When hexagonal KSrBi (P6_3/mmc) is calculated with DFT (PBEsol), the bulk modulus K is 24 GPa.